Simulation summary

r2SCAN+rVV10 run on trigonal Al5Si4C4N5 (#156) finished: mean atomic volume = 10 Å^3/atom
r2SCAN meta-GGA run on rhombohedral In2SeS2 (#160) finished: mean atomic volume = 26 Å^3/atom
r2SCAN meta-GGA run on trigonal TaGeSi (#153) finished: enthalpy of formation = -0.3 eV per atom
r2SCAN meta-GGA run on MgNb2O4 (Pnnm) finished: density ρ = 5.83 g/cc, formation energy with respect to competing phases = -10 meV/atom, cohesive energy per atom = 6.46 eV per atom
HSEsol run on triclinic Ba8Sr7Ca8EuMo8O48 (#1) finished: density ρ = 5.58 g/cc, formation energy with respect to competing phases = 9 meV/atom
r2SCAN+rVV10 run on K3Sc3Te2Se4 (P-3m1), (11-20) surface finished: γ_surf = 0.6 J/m^2
r2SCAN meta-GGA run on cubic Hf3TaC4 (#221) finished: density ρ = 13.13 g/cc, formation energy with respect to competing phases = 15 meV/atom, cohesive energy per atom = 8.19 eV per atom, D(E_F) = 0.18 per eV per atom
DFT (PBEsol) run on monoclinic Li2Ti9N12 (#12) finished: enthalpy of formation = -1.6 eV per atom